When a (110)-oriented ordered CoGa0.75Al0.25 surface in P4/mmm (slab thickness = 6.0 Å) is calculated with DFT-LDA (remark: doubtful: it includes the strain energy of another functional's geometry), the surface energy is 2.21 J/m².

We ran BEEF-vdW on the (110) surface of TiTaMoIr in F-43m (4.4 Å film) (remark: doubtful: it includes the strain energy of another functional's geometry) and found that its surface energy is 2.58 J/m².